DFT results

rev-vdW-DF2 run on Si-terminated NiSi2(111) slab with Pd substituted at one Si site 4.6 Å below the surface finished: height of Pd above the clean surface's top atoms = -4.62 Å, displacement of Pd from the lattice site = 0.00 Å, distance from Pd to the nearest Ni = 2.51 Å, distance from Pd to the nearest Si = 2.59 Å, Bader charge of Pd = -0.49 e, largest displacement of a host atom = 0.23 Å
r²SCAN run on Ni2Al3 (P-3m1), free-standing 0.85 nm diameter [2-1-10] nanowire, 17 atoms per repeat, as Al10Ni7 (remark: this method missed its lab check on elements' work functions) finished: work function = 4.16 eV
r²SCAN+rVV10 run on a shorted capacitor of tetragonal (P4mm) BaTiO3 (001) between VN(001) electrodes, 16 cation planes thick, ending in TiO2 below and BaO above, rock-salt VN strained to fit the film, abrupt single-domain model, polarized toward the top interface, at the interface that the polarization points toward (remark: not checked against measurements) finished: distance from the film's outermost cations to the electrode's first plane = 2.98 Å, buckling of the electrode's first plane = 0.43 Å, Bader charge of the nearer half of the electrode = -0.30 e/nm², mean Bader charge of the film's outermost O = -1.24 e, greatest height of the film's O beyond its outermost cations = -0.13 Å
rev-vdW-DF2 run on gaseous Zn4(C4H10NO)4(Me)4 (C4H10NO has SMILES CCN([O-])CC), from the crystalline phase in P21/c with Z_prim = 4 finished: dipole moment = 1.73 D, mean Zn-O bond length = 2.071 Å, mean Zn-C bond length = 1.975 Å, mean Zn-N bond length = 2.158 Å
r²SCAN run on non-crystalline Ga-Zn oxide of metal composition Ga:Zn = 1:1, Zn atom (bonded to 4 O; 2.66 Å from the defect) at interstitial H (charge -1; as a hydroxyl; nearest metals Ga at 2.3 Å, Zn at 2.4 Å, Zn at 2.6 Å, Zn at 2.7 Å and Zn at 2.9 Å) (remark: such values missed their lab check; a learned potential made the glass; metals trap two of the electrons) finished: quadrupole coupling C_Q of ⁶⁷Zn = 31.0 MHz, field-gradient asymmetry η = 0.37
r²SCAN run on cubic Mo3Si (Pm-3n), boron in an interstitial position (B_i), energetically preferred site, B with 1 Si and 4 Mo neighbors finished: vibrational energy ħω of B in the fixed host (lowest of three modes) = 44 meV, vibrational energy ħω of B in the fixed host (middle of three modes) = 59 meV, vibrational energy ħω of B in the fixed host (highest of three modes) = 128 meV
GGA-PBEsol run on Al/Mo co-doped tetragonal HfO2 (P42/nmc) with 6.25% Al and 3.12% Mo on the cation sites, fully relaxed, single Hf29Al2MoO64 SQS (remark: not checked against measurements; the tetragonal cell is distorted, and is tetragonal only on average) finished: mean optical permittivity = 5.08
HSE run on near-interface H interstitial in HfO2/Ge(001), 3.8 Å into the amorphous HfO2 from interface 1, the upper (001) face of Ge against HfO2, bonded to 1 O at charge +1, bonded to 3 Hf at charge -1 (remark: one site in one model; its rebonding leaves an atom further out short of a bond) finished: net spin moment (charge state -1) = 0.00 μB, length of the H atom's shortest bond, to Hf (charge state -1) = 2.129 Å, intrinsic atomic orbital (IAO) charge of the H atom (charge state -1) = -0.32 e